Calculated properties

According to HISS, In3Te4 (R-3m) (+1% biaxial strain in the (0001) plane) has a density of states within about 0.2 eV of the Fermi level of 0.192 states/eV per atom.
According to AM05, quaternary Heusler MnCoNiSn (F-43m) (-0.5% biaxial strain in the (001) plane) has a density of states within about 0.2 eV of the Fermi level of 0.866 states/eV per atom, a mean Fermi velocity of 3.269 10⁵ m/s, a spin polarisation near the Fermi level of -43.96 %, a largest spin moment on one atom of 3.319 μB, an energy relative to the unstrained cell of -0.046 meV/atom and a mean in-plane stress, positive in tension of 0.119 GPa.
According to HSE03, Ti2CGe MAX phase (+1% biaxial strain in the (10-10) plane) has a density of states within about 0.2 eV of the Fermi level of 0.320 states/eV per atom, an energy relative to the unstrained cell of 3.172 meV/atom and a mean in-plane stress, positive in tension of 3.784 GPa.
According to r²SCAN, NbB3 (R-3m) (on the lattice of MoB3) has a density of states within about 0.2 eV of the Fermi level of 0.375 states/eV per atom.